carbon-doped AlP (F-43m) with a dopant concentration of 7.6×10²⁰ atoms/cm³ (3.12% of the aluminum replaced), periodic dopants in the neutral charge state, lattice vectors of the r2SCAN-relaxed undoped host, spin-orbit effects omitted; TASK on r²SCAN geometries (remark: not checked against measurements); calculated average position of the spin-minority impurity-derived gap band with respect to the valence band top 2.10 eV; calculated E<sub>bottom</sub>(in-gap impurity band, minority spin) − E<sub>VBM</sub> 1.86 eV; calculated top of the minority-spin in-gap impurity band relative to the VBM 2.17 eV; occupancy of the minority-spin in-gap impurity band 3 %; fraction of the minority-spin in-gap impurity band localized on C 24 %; projection of the spin-down (minority) in-gap impurity band onto the atoms adjacent to C 42 %